Calculated properties

SnSi$_2$Ge$_3$ in P3m1, No. 156, neutral germanium antisite on the tin site ($\mathrm{Ge_{Sn}}$), 24-atom cell, from the pure elements by LDA (remark: doubtful: it includes the strain energy of another functional's geometry) => defect formation energy -0.20 eV
Li$_2$Co$_3$NbO$_8$ in R$\bar{3}$m, No. 166, neutral native oxygen interstitial ($\mathrm{O_{i}}$), 28-atom cell, from the pure elements by GGA-PBEsol => defect formation energy 1.08 eV
α-lithium metaaluminate in R$\bar{3}$m, No. 166, neutral aluminum antisite on the lithium site ($\mathrm{Al_{Li}}$), 64-atom cell, from the pure elements by GGA-PBE => defect formation energy 6.49 eV
NiMoP$_2$ in P6$_3$/mmc, No. 194, neutral nickel antisite on the molybdenum site ($\mathrm{Ni_{Mo}}$), 32-atom cell, from the pure elements by GGA-PBE (remark: doubtful: it includes the strain energy of another functional's geometry) => defect formation energy 2.11 eV
ScInN$_2$ in P4/mmm, No. 123, neutral vacant scandium site ($\mathrm{Vac_{Sc}}$), 32-atom cell, from the pure elements by LDA (remark: doubtful: it includes the strain energy of another functional's geometry) => defect formation energy 9.25 eV
YPtGa3 in I-4m2, neutral Pt vacancy, 25-atom cell, from the pure elements by r²SCAN => defect formation energy 1.96 eV
HZO in Pmn2$_1$, No. 31, neutral vacant zirconium site ($\mathrm{Vac_{Zr}}$), 24-atom cell, from the pure elements by GGA-PBEsol => defect formation energy 17.28 eV
Ge$_3$Si$_3$N$_8$ in Pm, No. 6, neutral vacant silicon site ($\mathrm{Vac_{Si}}$) (site 3 of 3), 28-atom cell, from the pure elements by r²SCAN => defect formation energy 11.40 eV
LaCoAl4 in Pmma, neutral Al-on-Co antisite, 24-atom cell, from the pure elements by PET-OMat-S (machine-learned potential) => defect formation energy 2.32 eV
Ag$_4$SeTe in Pc, No. 7, neutral vacant silver site ($\mathrm{Vac_{Ag}}$) (site 1 of 4), 24-atom cell, from the pure elements by GGA-PBEsol => defect formation energy 0.23 eV
MgGa2GeN4 in I-4, neutral Ge-on-Ga antisite (site 1 of 2), 40-atom cell, from the pure elements by MACE-MPA-0 (machine-learned potential) => defect formation energy 0.99 eV
Te$_5$Se$_7$ in P1, No. 1, neutral vacant tellurium site ($\mathrm{Vac_{Te}}$) (site 2 of 5), 36-atom cell, Se-rich by GGA-PBEsol => defect formation energy 0.76 eV
TaWS2Se2 in P3m1, neutral W vacancy, 24-atom cell, from the pure elements by PET-OMat-S (machine-learned potential) (remark: doubtful: it includes the strain energy of another functional's geometry) => defect formation energy 4.83 eV
MoGeSi in I4mm, No. 107, neutral vacant silicon site ($\mathrm{Vac_{Si}}$), 27-atom cell, from the pure elements by MACE-MPA-0 (machine-learned potential) => defect formation energy 1.30 eV
Pd6GeSi2 in P3, neutral Si vacancy (site 2 of 2), 27-atom cell, from the pure elements by GGA-PBE => defect formation energy 2.57 eV
barium hexaboride in R$\bar{3}$m, No. 166, neutral vacant boron site ($\mathrm{Vac_{B}}$), under +3% of biaxial strain in the (111) plane, 28-atom cell, Ba-rich by GGA-PBEsol => defect formation energy 4.02 eV
CaCu5-type YCu5 in P6/mmm, neutral Y vacancy, 36-atom cell, Cu-rich by PET-MAD-S 1.6 (machine-learned potential) => defect formation energy 2.08 eV
SnSi4C5 in Cm, neutral Si vacancy (site 3 of 4), 30-atom cell, from the pure elements by GGA-PBEsol => defect formation energy 7.97 eV
Ge$_2$SiN$_4$ in Pm, No. 6, neutral vacant germanium site ($\mathrm{Vac_{Ge}}$) (site 1 of 4), 42-atom cell, from the pure elements by r²SCAN => defect formation energy 9.17 eV
NbSiC$_2$ in P3m1, No. 156, neutral vacant niobium site ($\mathrm{Vac_{Nb}}$) (site 1 of 2), 32-atom cell, from the pure elements by PET-OMAD-S (machine-learned potential) => defect formation energy 3.81 eV
CdZn$_3$O$_4$ in P3m1, No. 156, neutral vacant oxygen site ($\mathrm{Vac_{O}}$) (site 2 of 4), 32-atom cell, from the pure elements by MACE-MPA-0 (machine-learned potential) => defect formation energy 4.34 eV
WMoS$_2$Se$_2$ in P$\bar{6}$m2, No. 187, neutral tungsten antisite on the selenium site ($\mathrm{W_{Se}}$), 24-atom cell, from the pure elements by rev-vdW-DF2 => defect formation energy 5.68 eV
ScInO$_3$ in R3c, No. 161, neutral copper interstitial ($\mathrm{Cu_{i}}$), 40-atom cell, from the pure elements by GGA-PBEsol => defect formation energy 3.76 eV
magnesium metagermanate ilmenite, neutral vacant germanium site ($\mathrm{Vac_{Ge}}$), 40-atom cell, from the pure elements by PW91 (remark: doubtful: it includes the strain energy of another functional's geometry) => defect formation energy 10.43 eV
CuAgBr$_2$ in P$\bar{4}$m2, No. 115, neutral silver antisite on the copper site ($\mathrm{Ag_{Cu}}$), 32-atom cell, from the pure elements by r²SCAN+D3(BJ)-ATM => defect formation energy -0.16 eV
Ga$_4$TeSe$_3$ in P3m1, No. 156, neutral vacant tellurium site ($\mathrm{Vac_{Te}}$), 32-atom cell, from the pure elements by r²SCAN+D3(BJ) (remark: doubtful: it includes the strain energy of another functional's geometry) => defect formation energy 2.36 eV
MgZnO$_2$ in I4$_1$/amd, No. 141, neutral vacant oxygen site ($\mathrm{Vac_{O}}$), 32-atom cell, from the pure elements by GGA-PBEsol => defect formation energy 5.14 eV
GaAlAs$_2$ in R3m, No. 160, neutral native gallium interstitial ($\mathrm{Ga_{i}}$), 32-atom cell, from the pure elements by PBE+D3(BJ) (remark: doubtful: it includes the strain energy of another functional's geometry) => defect formation energy 2.58 eV
RuCuAl$_4$ in P4/mmm, No. 123, neutral native aluminum interstitial ($\mathrm{Al_{i}}$), 24-atom cell, from the pure elements by GGA-PBEsol => defect formation energy 0.77 eV
Bi2FeAlO6 in R3, neutral Fe vacancy, 40-atom cell, from the pure elements by GGA-PBEsol (remark: not the ground state) => defect formation energy 3.36 eV
Fe$_5$CoPd$_2$Ni$_2$ in P2/m, No. 10, neutral iron antisite on the nickel site ($\mathrm{Fe_{Ni}}$), 30-atom cell, from the pure elements by GGA-PBE => defect formation energy 0.41 eV
TaMoSSe$_3$ in P3m1, No. 156, neutral sulfur antisite on the selenium site ($\mathrm{S_{Se}}$) (site 1 of 3), 24-atom cell, from the pure elements by SevenNet-l3i5 (machine-learned potential) (remark: doubtful: it includes the strain energy of another functional's geometry) => defect formation energy -0.57 eV